Crystal; Symmetry; Case; Method; Result
monoclinic Ca2Sn3O8; C2/m, No. 12; uniaxial [010] strain of -1%; DFT (PBEsol); "min. optical phonon freq. at Γ (imag. as negative) 116.0 cm⁻¹; mean electronic dielectric constant ε_∞ 3.748; static refractive index n(0) averaged over directions 1.936"
orthorhombic K2CuBi; Cmcm, No. 63; -; DFT (PBEsol); min. optical phonon freq. at Γ (imag. as negative) -32.12 cm⁻¹
trigonal MgYAu2Cd2; P-3m1, No. 164; (0001)-plane biaxial strain: +1%; r2SCAN meta-GGA; min. optical phonon freq. at Γ (imag. as negative) 47.97 cm⁻¹
monoclinic Rb4HCl2Br; P2/m, No. 10; -; DFT (PBEsol); "min. optical phonon freq. at Γ (imag. as negative) 35.91 cm⁻¹; mean electronic dielectric constant ε_∞ 2.550; static refractive index n(0) averaged over directions 1.597"
D022 VNi3; -; uniaxial [001] strain of +1.6%; CHGNet 0.3.0 (machine-learned potential); min. optical phonon freq. at Γ (imag. as negative) 123.9 cm⁻¹
NaScO2; R-3m; at 12 GPa; HSE06 hybrid DFT; min. optical phonon freq. at Γ (imag. as negative) -455.2 cm⁻¹
In3AlP4; R3m; -; GFN1-xTB (tight binding); min. optical phonon freq. at Γ (imag. as negative) 38.20 cm⁻¹
orthorhombic Nb2WCN2; Amm2, No. 38; +4.5% shear deformation between [010] and [001]; r2SCAN meta-GGA; min. optical phonon freq. at Γ (imag. as negative) 157.9 cm⁻¹
Ti3TaAl2N2; P3m1; -; DFT (PBEsol); "min. optical phonon freq. at Γ (imag. as negative) 88.81 cm⁻¹; phonon resistivity ρ_ph perpendicular to c at room temperature 18.35 μΩ cm; phonon-limited resistivity along the c axis at room temperature 64.49 μΩ cm; e-ph coupling constant 0.292; mean free path of electrons at room temperature 6.724 nm"
monoclinic Sr2ZrTiO6; Pm, No. 6; -; r2SCAN meta-GGA; min. optical phonon freq. at Γ (imag. as negative) 53.20 cm⁻¹
tetragonal AgPN2; I-42d, No. 122; -; DFT-LDA; "min. optical phonon freq. at Γ (imag. as negative) 98.75 cm⁻¹; mean electronic dielectric constant ε_∞ 6.111; static refractive index n(0) averaged over directions 2.472; refractive index difference n_e − n_o -0.068"
cubic MgScCu4; F-43m, No. 216; uniaxial ε_[111] = +2%, ε_⊥ = 0; SevenNet-l3i5 (machine-learned potential); min. optical phonon freq. at Γ (imag. as negative) 87.85 cm⁻¹
stannite Cu2CdGeTe4; -; P = 1.5 GPa; MACE-MPA-0+D3(BJ) (machine-learned potential); min. optical phonon freq. at Γ (imag. as negative) 34.54 cm⁻¹
monoclinic VZn; P21/m, No. 11; -; DFT (PBEsol); "min. optical phonon freq. at Γ (imag. as negative) 118.6 cm⁻¹; e-ph coupling constant 0.462; mean free path of electrons at room temperature 3.535 nm"
trigonal ZrHfNbN3; P3m1, No. 156; (0001)-plane biaxial strain: -1.5%; r2SCAN meta-GGA; min. optical phonon freq. at Γ (imag. as negative) 120.9 cm⁻¹
Ca2AgCuS4; C2/m; -; PET-OMAD-S (machine-learned potential); min. optical phonon freq. at Γ (imag. as negative) 32.62 cm⁻¹